Simulation summary

compound & case & theory & remark & ¹⁷O C_Q [MHz] & asymmetry parameter η of the electric field gradient tensor \\
\hline
a-InGaZnO4 & O atom (bonded to 1 Ga and 3 Zn; 3.75 Å from the defect) at an O vacancy holding one H (charge -1; as H on metal; the missing O was bonded to 1 In and 3 Zn; nearest metals In at 1.4 Å, Zn at 2.2 Å, Zn at 2.4 Å, Zn at 3.0 Å and In at 3.2 Å) & r²SCAN & such values missed their lab check; a learned potential made the glass; metals trap two of the electrons, and in HSE06 such forms are almost never as stable as charge +1; includes a lasting rearrangement of the glass; the sign means little, as η is near 1 & 3.50 & 0.93 \\